* MgZnSSe (Pmm2), +2% uniaxial strain along [001]: GLLB-SC electron effective mass 0.22 m_e
* fluorite-type Al2Pt (Fm-3m): MS2 density of states within about 0.2 eV of the Fermi level 0.385 states/eV per atom, mean Fermi velocity 10.14 10⁵ m/s
* anatase TiO2, ε_biax = +2% in the (001) plane, all other strains zero: Buckingham (force field) energy relative to the unstrained cell 13.77 meV/atom, mean in-plane stress, positive in tension 9.145 GPa
* rhombohedral GaAgOTe (R3m), constrained to the AgGaOSe lattice: PBEsol mean distance to the nearest neighbour 2.344 Å, mean distance from the Te site to its 6 nearest neighbours 2.792 Å
* rock-salt GeSe: r²SCAN+rVV10 formation energy -0.17 eV/atom [measured: GeSe (Pnma): formation enthalpy -50.3 kJ/mol, or -0.26066 eV/atom (298.15 K)]
* Cr3Se4, free-standing 2D crystal, +2% uniaxial strain along the shortest lattice vector: PBEsol magnetic moment 1.43 μB/atom
* Zr6Co7Al16 (Fm-3m), -1% uniaxial strain along [001]: EAM (force field) energy relative to the unstrained cell 0.177 meV/atom, uniaxial stress, positive in tension -0.353 GPa
* rock-salt TiC (Fm-3m): PBE bulk modulus 250 GPa [measured: bulk modulus 247 GPa (initial value from lattice parameter compression, shock-based marker pressure scale, high-pressure X-ray diffraction)]